First-principles data

* Sb2Se2Te (R3m), (0001) facet: r2SCAN+rVV10 surface energy γ 0.2 J m⁻²
* C7Ti3W4 (R-3m): r2SCAN formation enthalpy -0.6 eV per atom
* Pt6SnTi (P4/mmm), spin-restricted: r2SCAN ρ_calc 17.68 g/cm^3, cohesive energy (E_coh) 5.88 eV per atom, density of states at the Fermi level 0.262 per eV per atom
* Na2W2O7 (Cmce): r2SCAN ε∞ (r2SCAN) 3.09
* GaMg3O (Pm-3m), (211) facet: PBEsol workfunction 3.6 eV
* CoIn5Tb (P4/mmm): r2SCAN ρel-ph (T = 300 K, lowest-resistivity direction) 10.94 μΩ·cm, ratio of the resistivity along the least conductive direction to that along the most conductive 1.90, phonon-limited resistivity at 77 K from the Ziman formula (r2SCAN) 2.44 μΩ·cm, temperature coefficient of the phonon-limited resistivity at 300 K in r2SCAN 0.350 % per K, Drude relaxation time at 300 K (r2SCAN) 19.6 fs, intraband plasma energy at the r2SCAN level 4.39 eV
* Ag2GeTe4Zn (P3m1): HSE06+D3 calculated electronic band gap 0.0 eV
* Al6Ni5O14 (P2/m), temperature: 300: Boltzmann equation in r2SCAN average relative linewidth ⟨Γ/ω⟩ at 300 K from the r2SCAN phonon Boltzmann equation 1.00 %, coherence fraction κC/(κP + κC) at 300 K from r2SCAN BTE calculations 6.63 %